{"compound": "PbMg4S3Se2", "space_group": "C2/m", "method": "r2SCAN meta-GGA", "average distance from the Mg site to its 6 nearest neighbors [angstrom]": 2.709}
{"compound": "MgSn2ZnTe4", "space_group": "C2/m", "method": "r2SCAN meta-GGA", "average distance from the Mg site to its 6 nearest neighbors [angstrom]": 2.991}
{"compound": "Li2MgI4", "space_group": "C2/m", "method": "HSE06 hybrid DFT", "average distance from the Mg site to its 6 nearest neighbors [angstrom]": 2.952}
{"compound": "Mg2LaTaO6", "space_group": "P21/c", "method": "r2SCAN meta-GGA", "average distance from the Mg site to its 6 nearest neighbors [angstrom]": 2.204}